Computed values

Within GW (G₀W₀@PBE), ScAlO3 [R3c] is found to have a computed band-gap energy of 7.32 eV.
Hf3 O8 Si1 [Cmmm] was studied in PBE0, where its computed band-gap energy equals 5.20 eV.